pyrochlore Lu<sub>2</sub>O<sub>7</sub>Zr<sub>2</sub>
functional: r2SCAN+rVV10
highest zone-center phonon frequency of the computed cell: 793.5 cm-1

GeSe2 (I-42d)
functional: DFT-HSE06
calculated band gap: 2.49 eV
experiment: GeSe2 (amorphous): optical gap 2.25 eV

B<sub>6</sub>Ca (110) surface (Pm-3m), 5.9 Å thick film
functional: DFT (LDA)
remark: doubtful: it includes the strain energy of another functional's geometry
surface energy per unit area: 3.16 J m-2

AlNaTe<sub>2</sub> (Amm2), Al<sub>Te</sub><sup>×</sup> (4-fold site), 36-atom supercell, referenced to the pure elements
functional: DFT (LDA)
remark: doubtful: it includes the strain energy of another functional's geometry
defect formation enthalpy ΔH<sub>f</sub>: 2.47 eV

MnNiAl (P63/mmc), (11-20) surface, 8.3 Å film
functional: DFT-PBE
surface energy per unit area: 1.88 J m-2

Zr4Co7Ge6 (Im-3m), Hf substituting for Zr, 1 in 8
functional: DFT-PBE
substitutional energy: 0.15 eV

AlCoCu (11-20) surface (P3m1), 5.3 Å thick film
functional: DFT-PBE
average DOS within approximately ±0.2 eV of the Fermi level: 0.885 states/eV per atom
spin polarization near the Fermi level: -39.88 %
highest spin magnetic moment among all atomic sites: 1.484 Bohr magnetons

shandite-type Co<sub>3</sub>S<sub>2</sub>Sn<sub>2</sub>, Ge<sub>Sn</sub> (6-fold site), sublattice concentration 1/8
functional: RPBE+U
remark: doubtful: the moment doesn't fit the electron count, so bands are partly filled on this k-mesh
net spin magnetic moment per cell: 12.29 Bohr magnetons
highest spin magnetic moment among all atomic sites: 1.343 Bohr magnetons

Ag<sub>3</sub>Sb (Pmm2), Zn<sub>Ag</sub> (site 3 of 3), 16.7% Zn doping
functional: PBE+D3(BJ)
average DOS within approximately ±0.4 eV of the Fermi level: 0.328 states/eV per atom

BaO<sub>4</sub>RuSr (100) surface (I4mm), 9.7 Å thick film
functional: PW91
average DOS within approximately ±0.2 eV of the Fermi level: 0.688 states/eV per atom

InSb
functional: PBE0
calculated widest band gap in the vicinity of the Fermi level: 0.930 eV
calculated E<sub>LUMO</sub> − E<sub>HOMO</sub>: 0.930 eV
experiment: band gap 0.18 eV (sphalerite, at Γ)

Au<sub>2</sub>CuIn (P4/mmm), V<sub>In</sub><sup>×</sup>, 32-atom simulation cell, +1% equibiaxial strain parallel to (001)
functional: DFT-PBE
average DOS within approximately ±0.4 eV of the Fermi level: 0.319 states/eV per atom